First-principles data

Ba<sub>2</sub>SrTaO<sub>6</sub> (C2/m)
functional: HSE06
calculated E<sub>g</sub>^dir: 0.39 eV